Simulation summary

compound & symmetry & case & theory & remark & result \\
\hline
Bi$_{2}$F$_{8}$Zn & No. 12 & - & GGA-PBEsol & - & frequency of the lowest Γ-point optical mode (negative values denote imaginary frequencies) 76.48 cm-1 \\
Bi$_{2}$F$_{2}$STe & No. 156 & - & rVV10 & - & frequency of the lowest Γ-point optical mode (negative values denote imaginary frequencies) 19.06 cm-1 \\
Ge$_{7}$SiSn$_{4}$ & No. 156 & - & MACE-MPA-0 (machine-learned potential) & - & frequency of the lowest Γ-point optical mode (negative values denote imaginary frequencies) 29.58 cm-1 \\
MgSe$_{2}$ & No. 58 & - & GGA-PBEsol & - & frequency of the lowest Γ-point optical mode (negative values denote imaginary frequencies) 43.45 cm-1; lattice thermal conductivity at 300 K, averaged over x, y and z 4.897 W/m·K; Tr(κ$_{L}$)/3 at 300 K with zero isotopic mass variance 5.053 W/m·K \\
FeV$_{3}$ & No. 223 & (001) in-plane biaxial strain of -0.75% & HSE & - & frequency of the lowest Γ-point optical mode (negative values denote imaginary frequencies) 179.1 cm-1 \\
zinc-blende InP & F-43m & -1% biaxial strain in the (110) plane & r²SCAN & - & frequency of the lowest Γ-point optical mode (negative values denote imaginary frequencies) 299.7 cm-1 \\
BeHPSr & No. 156 & in the CaBePH lattice & HSE & - & frequency of the lowest Γ-point optical mode (negative values denote imaginary frequencies) 229.1 cm-1 \\
Hg$_{3}$MgSeTe$_{3}$ & No. 160 & +1.6% biaxial strain parallel to (0001), zero out-of-plane strain & PET-OMat-S (machine-learned potential) & - & frequency of the lowest Γ-point optical mode (negative values denote imaginary frequencies) 18.82 cm-1 \\
ilmenite-type MgGeO3 & R-3 & - & MACE-MPA-0+D3(BJ) (machine-learned potential) & - & frequency of the lowest Γ-point optical mode (negative values denote imaginary frequencies) 189.5 cm-1 \\
AgH$_{5}$Rb$_{4}$ & No. 166 & in the Rb$_{4}$KH$_{5}$ lattice & r²SCAN & - & frequency of the lowest Γ-point optical mode (negative values denote imaginary frequencies) -498.3 cm-1; relative permittivity ε$_{r}$ (electronic contribution, averaged over directions) 3.625; static refractive index n(0) averaged over directions 1.904 \\
CrMn$_{2}$ReTa$_{2}$ & No. 12 & - & GGA-PBEsol & - & frequency of the lowest Γ-point optical mode (negative values denote imaginary frequencies) 105.8 cm-1 \\
La$_{2}$STe$_{2}$ & No. 166 & - & vdW-DF-C09 & - & frequency of the lowest Γ-point optical mode (negative values denote imaginary frequencies) 49.89 cm-1 \\
Al$_{3}$In$_{3}$NP$_{5}$ & No. 156 & +1.5% axial strain in the [1$\bar{1}$00] direction & GFN1-xTB (tight binding) & - & frequency of the lowest Γ-point optical mode (negative values denote imaginary frequencies) 29.40 cm-1 \\
NbOFBr2 & C2 & - & r2SCAN+D3(BJ) & - & frequency of the lowest Γ-point optical mode (negative values denote imaginary frequencies) 46.70 cm-1 \\
Ag$_{2}$CdPt & No. 187 & - & GGA-PBEsol & - & frequency of the lowest Γ-point optical mode (negative values denote imaginary frequencies) 43.86 cm-1; c-axis electron-phonon resistivity at 300 K 8.177 uOhm cm; electron mean free path λ (300 K) 20.68 nm \\
Cd3Mg3S4Te2 & P3m1 & - & GGA-PBEsol & - & frequency of the lowest Γ-point optical mode (negative values denote imaginary frequencies) 22.17 cm-1; phonon thermal conductivity perpendicular to the c-axis at 300 K 5.438 W/m·K \\
B19′ NiTi & - & - & MEAM (force field) & doubtful: it relaxed to a cell whose proportions differ from the given one's by over 8% & frequency of the lowest Γ-point optical mode (negative values denote imaginary frequencies) 194.8 cm-1 \\
Co$_{4}$GaNb & No. 216 & - & HSE & - & frequency of the lowest Γ-point optical mode (negative values denote imaginary frequencies) -53.97 cm-1 \\
Hf$_{2}$S$_{3}$Se$_{3}$Sn & No. 156 & (0001) in-plane biaxial strain of +1.5% & r2SCAN+D3(BJ) & - & frequency of the lowest Γ-point optical mode (negative values denote imaginary frequencies) 18.07 cm-1 \\
BaSb$_{2}$O$_{6}$ (barium metaantimonate) & No. 123 & (001) in-plane biaxial strain of -2% & HSE & - & frequency of the lowest Γ-point optical mode (negative values denote imaginary frequencies) 125.6 cm-1 \\
Cd$_{3}$PbSeTe$_{3}$ & No. 25 & - & GGA-PBEsol & - & frequency of the lowest Γ-point optical mode (negative values denote imaginary frequencies) 19.62 cm-1; relative permittivity ε$_{r}$ (electronic contribution, averaged over directions) 8.567; static refractive index n(0) averaged over directions 2.927 \\
BaCaAs2 & P-6m2 & -2% uniaxial strain along [1-100] & PET-OMat-S+D3(BJ) (machine-learned potential) & - & frequency of the lowest Γ-point optical mode (negative values denote imaginary frequencies) 85.26 cm-1 \\
AsGa$_{4}$NP$_{2}$ & No. 121 & - & GGA-PBEsol & - & frequency of the lowest Γ-point optical mode (negative values denote imaginary frequencies) 97.93 cm-1 \\
Mo$_{2}$ReSSe$_{5}$ & No. 8 & (001) in-plane biaxial strain of -2.4% & rVV10 & doubtful: the cell may not be fully relaxed & frequency of the lowest Γ-point optical mode (negative values denote imaginary frequencies) 58.43 cm-1 \\
CuTi$_{4}$ & No. 87 & - & GGA-PBEsol & - & frequency of the lowest Γ-point optical mode (negative values denote imaginary frequencies) 95.79 cm-1 \\
Si4GeSn3 & P2 & - & PET-OMat-S (machine-learned potential) & - & frequency of the lowest Γ-point optical mode (negative values denote imaginary frequencies) 50.47 cm-1 \\
BaP$_{2}$Ta & No. 166 & - & GGA-PBEsol & - & frequency of the lowest Γ-point optical mode (negative values denote imaginary frequencies) 80.78 cm-1 \\
Hg3ZnSeTe3 & Pm & - & MACE-MPA-0 (machine-learned potential) & - & frequency of the lowest Γ-point optical mode (negative values denote imaginary frequencies) 20.05 cm-1 \\
Pd$_{2}$Ta & No. 71 & (001) in-plane biaxial strain of +1.2% & r²SCAN & - & frequency of the lowest Γ-point optical mode (negative values denote imaginary frequencies) 112.7 cm-1 \\
HfTa2S5Se & P3m1 & - & rVV10 & - & frequency of the lowest Γ-point optical mode (negative values denote imaginary frequencies) 21.18 cm-1 \\
AgAlSe$_{4}$Si & No. 82 & - & PET-OMAD-S (machine-learned potential) & - & frequency of the lowest Γ-point optical mode (negative values denote imaginary frequencies) 49.90 cm-1 \\
AgCu$_{3}$Ni & No. 160 & - & EAM (force field) & - & frequency of the lowest Γ-point optical mode (negative values denote imaginary frequencies) 45.60 cm-1 \\